When tetragonal Cu2VNbGe4 (P4mm) is calculated with DFT-LDA, the density of states within about 0.2 eV of the Fermi level is 0.317 states/eV per atom. When orthorhombic Ag3CaSi2 (Cmmm) is calculated with HSEsol+SOC, the density of states within about 0.2 eV of the Fermi level is 0.246 states/eV per atom.